antipolar orthorhombic (Pbca) Hf0.5Zr0.5O2 with N on 3.12% of the anion sites and F on 3.12% of the anion sites, stress-free, Hf16Zr16O60N2F2 SQS supercell, one configuration; r2SCAN (remark: not checked against measurements); energy relative to the polar Pca21 phase -12.2 meV per formula unit
NH2 adsorbed on Si-terminated tetragonal WSi2(112) precovered with 14.5 Si per nm², 1.24 nm² cell; rev-vdW-DF2 (remark: this method missed its lab check on clean surfaces; the search may have missed a lower arrangement of the layer); formation energy (against NH3(g) and H2(g)) -0.99 eV; change in adsorption energy from the clean surface (positive if weaker) 0.08 eV
monoclinic ZrO2 [P21/c], La_{Zr}-V_{O} associate, charge 0, spin 1/2, on the O site with 3 Zr at a mean 2.09 Å, about C1 symmetry, nucleus: O with 4 Zr at 2.15 to 2.33 Å, 2.15 Å from the atom with the most spin; r²SCAN on HSE06 geometries; quadrupole coupling eQVzz/h of ¹⁷O 0.53 MHz; net spin on the atom (in its Voronoi cell) 0.076 electrons
gas-phase dissociation TeCl(NHtBu) → Te(NHtBu) + Cl; ωB97M-V//ωB97X-D3(BJ) (remark: not checked against measurements); bond dissociation energy at 0 K 2.76 eV